Simulation summary

Si(100)-(2×1) with one OH and one H coadsorbed on each dimer in a non-alternating arrangement along the row, surface Si atom (bonded to O and 2 Si, and to F of the adsorbate; 0.7 Å below the adsorbate-free surface's top heavy atom) beside reacted SF4 (split into F2S (with no bond to the surface) and 2 × F (on Si)), surface coverage 0.85 nm⁻²
functional: r2SCAN on r2SCAN+rVV10 geometries
remark: the surface is metastable, as it has a lower form; other products may be lower
ground-state q_Bader(Si): 1.61 e
Q_Bader of Si (final state, incl. core-hole charge): 1.03 e